Calculated properties

formula, space group, case, theory, ΔEf [eV]
AgCuAsO4, I-4, "neutral interstitial Li atom (Li_i), relative to the pure elements, supercell of 28 atoms", r²SCAN, -2.79